Simulation summary

crystal & space group & case & method & remark & result \\
\hline
zinc-blende mercury telluride & - & (110) slab, film thickness 6.9 Å & DFT (PBE) & doubtful: it includes the strain energy of another functional's geometry & surface formation energy 0.12 J/m2 \\
W$_2$CrMoO$_{12}$ & No. 75 & - & DFT (PBEsol) & - & ΔH$_f$ -1.96 eV/atom \\